Simulation summary

zinc-blende ZnSe, zinc-site scandium (ScZn) / DD-RSH-CAM / nearest-neighbour Sc–Se distance, charge state +1: 2.54 Å / off-centre displacement of the Sc atom at charge +1: 0.07 Å / nearest-neighbour Sc–Se distance, charge state 0: 2.59 Å / off-centre displacement of the Sc atom at charge 0: 0.01 Å